Formula; System; Theory; Shortest B-C distance (center to ligand) [Å]; Longest B-C distance (center to ligand) [Å]; Smallest C-B-C angle [degrees]; Largest C-B-C angle [degrees]
gaseous BMe2(tBu)⁺; doublet, cation of: (tert-butyl)dimethylborane; ωB97X-D3(BJ); 1.531; 1.978; 111; 137